Simulation summary

pair of neutral Cr and Mn atoms in vacuum, pair energy minus the sum of the isolated-atom energies, lowest state found
functional: scalar-relativistic r2SCAN
remark: not checked against measurements
E_int at R = 1.1 Å: 27.42 eV
E_int at R = 1.2 Å: 14.34 eV
E_int at R = 1.3 Å: 7.200 eV
E_int at R = 1.4 Å: 3.656 eV
E_int at R = 1.5 Å: 2.037 eV
E_int at R = 1.6 Å: 1.341 eV